Computed values

formula & space group & case & theory & remark & result \\
\hline
ordered BaZr0.5Ti0.5O3 & No. 225 & -1.6% biaxial strain in the (110) plane & DFT (PBEsol) & - & strain energy per atom 8.134 meV/atom; average in-plane stress (tensile positive) -5.911 GPa \\
K2NiF4-type Ca2SiO4 & No. 139 & +2% biaxial strain in the (110) plane, other dimensions held & vdW-DF-cx & - & strain energy per atom 10.73 meV/atom; average in-plane stress (tensile positive) 7.557 GPa \\
PbSnSeTe & No. 123 & -1% uniaxial strain along [110] & DFT (PBE) & - & strain energy per atom 1.173 meV/atom; uniaxial stress σ (positive in tension) -1.193 GPa \\
Zn3STe2 & No. 21 & +2.4% biaxial strain in the (001) plane & Stillinger-Weber (force field) & - & strain energy per atom 8.557 meV/atom; average in-plane stress (tensile positive) 2.154 GPa \\
CsK2 & No. 194 & -3% biaxial strain in the (0001) plane, other dimensions held & DFT (PBEsol) & doubtful & strain energy per atom 7.772 meV/atom \\
Mn4ZnO8 & No. 12 & +1.6% biaxial strain in the (001) plane & DFT (PBE) & doubtful & strain energy per atom 4.762 meV/atom \\
ThCr2Si2-type BaRu2As2 & - & -2.25% biaxial strain in the (001) plane, other dimensions held & PET-MAD-S 1.6 (machine-learned potential) & - & strain energy per atom 15.24 meV/atom; average in-plane stress (tensile positive) -5.286 GPa \\
ordered Ba0.5Sr0.5TiO3 & No. 99 & +0.8% biaxial strain in the (001) plane & r2SCAN meta-GGA & - & strain energy per atom 1.590 meV/atom; average in-plane stress (tensile positive) 2.548 GPa \\
ordered Sn0.375Si0.125Ge0.5 & No. 156 & -1% biaxial strain in the (11-20) plane & DFT (PBE) & - & strain energy per atom 0.751 meV/atom; average in-plane stress (tensile positive) -0.621 GPa \\
KLaSn2O6 & No. 38 & +2% biaxial strain in the (010) plane, other dimensions held & DFT (PBE) & doubtful & strain energy per atom 9.118 meV/atom \\
4H-SiC & P63mc & +4.5% biaxial strain in the (0001) plane & revPBE & - & strain energy per atom 66.75 meV/atom; average in-plane stress (tensile positive) 20.90 GPa \\
ordered Zr0.5Ti1.5VN3 & No. 25 & +1.6% biaxial strain in the (001) plane & PET-MAD-S 1.6 (machine-learned potential) & - & strain energy per atom 7.264 meV/atom; average in-plane stress (tensile positive) 7.355 GPa \\
Ba3GeO5 & No. 140 & +1.5% biaxial strain in the (001) plane & PET-OMat-S (machine-learned potential) & - & strain energy per atom 2.180 meV/atom; average in-plane stress (tensile positive) 1.288 GPa \\
ordered Sn0.1Si0.4Ge0.5 & No. 8 & -3% uniaxial strain along [001] & GFN1-xTB (tight binding) & - & strain energy per atom 7.661 meV/atom; uniaxial stress σ (positive in tension) -3.397 GPa \\
Ga2Al5As7 & No. 5 & -1.5% biaxial strain in the (100) plane & GFN1-xTB (tight binding) & - & strain energy per atom 2.909 meV/atom; average in-plane stress (tensile positive) -1.420 GPa \\
Rb3CuO2 & No. 167 & +0.75% shear strain between [0001] and [11-20] & PET-OMAD-S (machine-learned potential) & - & strain energy per atom 0.044 meV/atom; τ_shear 0.080 GPa \\